With r2SCAN, we obtain for SnCoTi(11-20) (P63/mmc) (t_film = 8.8 Å) a density of states within about 0.2 eV of the Fermi level of 0.981 states/eV per atom. Calculations on AuRh2Hf2(1 0 1) (P4/mbm) (t_film = 10.3 Å) with optB88-vdW (remark: doubtful) yield a density of states within about 0.2 eV of the Fermi level of 0.634 states/eV per atom. With PBEsol, we obtain for Sn2Ru2Mg(1 0 0) (P4/mbm) (t_film = 7.4 Å) a density of states within about 0.2 eV of the Fermi level of 1.139 states/eV per atom. With HSE06, we obtain for Hf2MgC(11-20) (R-3m) (t_film = 4.9 Å) a density of states within about 0.2 eV of the Fermi level of 0.822 states/eV per atom. With vdW-DF-cx, we obtain for Sc2O (I41/amd) a density of states within about 0.2 eV of the Fermi level of 0.742 states/eV per atom. Calculations on a sheet of ScTe3 (Cmcm) (2 layers) with HSE06+D3(BJ) yield a density of states within about 0.2 eV of the Fermi level of 0.174 states/eV per atom. With r²SCAN+SOC, we obtain for InZr3C(1 1 0) (C2/m) (t_film = 8.4 Å) a density of states within about 0.2 eV of the Fermi level of 0.752 states/eV per atom. Calculations on MgAu7Al2 (I4/mmm) with vdW-DF3-opt1 yield a density of states within about 0.2 eV of the Fermi level of 0.292 states/eV per atom. With HSE06, we obtain for Ni4CoSc5 (P4/mmm) a density of states within about 0.2 eV of the Fermi level of 0.427 states/eV per atom, a spin polarisation near the Fermi level of 17.05 % and a largest spin moment on one atom of 1.465 μB. With vdW-DF-cx, we obtain for a (001) film of TiNiCu2 (about 10 Å thick ({001} on the underlying tetragonal axes), with Al for the outermost Cu) a density of states within about 0.2 eV of the Fermi level of 0.480 states/eV per atom. With r2SCAN, we obtain for RhIrTi2 (Cmcm) a density of states within about 0.2 eV of the Fermi level of 0.429 states/eV per atom. Calculations on the (100) surface of TaNb3C2 (Pmn21) (9.2 Å film) with HSE06 yield a density of states within about 0.2 eV of the Fermi level of 0.378 states/eV per atom. With rev-vdW-DF2, we obtain for CuBaSe2 (P4/nmm) a density of states within about 0.2 eV of the Fermi level of 0.361 states/eV per atom. Calculations on Au3BaSi(11-20) (R3m) (t_film = 6.8 Å) with HSE03 (remark: doubtful: the cells may differ in a second way, such as a distortion that only some of them made, so their differences needn't come from the stated change) yield a density of states within about 0.2 eV of the Fermi level of 0.614 states/eV per atom. With LDA, we obtain for Zn4CuHf5(1 1 0) (P4/mmm) (t_film = 9.2 Å) a density of states within about 0.2 eV of the Fermi level of 1.052 states/eV per atom. Calculations on Zn8Ir(1 0 0) (I4/mmm) (t_film = 16.3 Å) with vdW-DF-cx yield a density of states within about 0.2 eV of the Fermi level of 0.325 states/eV per atom. With r2SCAN, we obtain for a (110) slab of Al2Ru3W (approx. thickness: 8 Å, orientation: {110} (parent cubic basis)) a density of states within about 0.2 eV of the Fermi level of 0.562 states/eV per atom. With r2SCAN, we obtain for Ga4NP2As (P3m1) a density of states within about 0.2 eV of the Fermi level of 0.050 states/eV per atom. With MVS, we obtain for BiAuPtBaSb(1 0 0) (P21/m) (t_film = 9.8 Å) a density of states within about 0.2 eV of the Fermi level of 0.357 states/eV per atom. With LDA, we obtain for Ta3Mo (Pmma) a density of states within about 0.2 eV of the Fermi level of 0.929 states/eV per atom. Calculations on the (11-20) surface of beta-USi2 (P6/mmm) (6.0 Å film) with LDA yield a density of states within about 0.2 eV of the Fermi level of 2.202 states/eV per atom, a spin polarisation near the Fermi level of 57.57 % and a largest spin moment on one atom of 1.632 μB. With r2SCAN, we obtain for AlZnPtRu(1 1 0) (F-43m) (t_film = 8.5 Å) (remark: doubtful) a density of states within about 0.2 eV of the Fermi level of 0.596 states/eV per atom. Calculations on NiScC2(1 0 0) (P4/nmm) (t_film = 6.7 Å) with r²SCAN+rVV10 yield a density of states within about 0.2 eV of the Fermi level of 0.474 states/eV per atom. Calculations on SnCu3Pt4(1 0 0) (I4/mmm) (t_film = 8.0 Å) with r2SCAN (remark: doubtful) yield a density of states within about 0.2 eV of the Fermi level of 0.445 states/eV per atom. Calculations on In2PdPtBa (P4/nmm) with OFR2 (remark: doubtful) yield a density of states within about 0.2 eV of the Fermi level of 0.623 states/eV per atom. With r2SCAN, we obtain for BaMgAu2Zn (I-4m2) a density of states within about 0.2 eV of the Fermi level of 0.401 states/eV per atom. Calculations on the (10-10) surface of Zr6SiSb2 (P-62m) (13.0 Å film) with vdW-DF2 yield a density of states within about 0.2 eV of the Fermi level of 0.822 states/eV per atom. Calculations on a (110) slab of In4MgSr5 (ca. 9 Å thick, outermost indium exchanged for mercury) with r2SCAN (remark: doubtful) yield a density of states within about 0.2 eV of the Fermi level of 0.718 states/eV per atom. With r2SCAN, we obtain for the (10-10) surface of Pt2Si3 (P63/mmc) (10.1 Å film) a density of states within about 0.2 eV of the Fermi level of 0.394 states/eV per atom. With HSE12, we obtain for Ba2CuZn (Amm2) a density of states within about 0.2 eV of the Fermi level of 0.629 states/eV per atom and a mean Fermi velocity of 4.418 10⁵ m/s. With HSE12, we obtain for the (100) surface of NbW8 (I4/mmm) (14.3 Å film) a density of states within about 0.2 eV of the Fermi level of 0.450 states/eV per atom. Calculations on the (101) surface of Ta4VMo (P4/mmm) (12.1 Å film) with mBEEF yield a density of states within about 0.2 eV of the Fermi level of 1.105 states/eV per atom.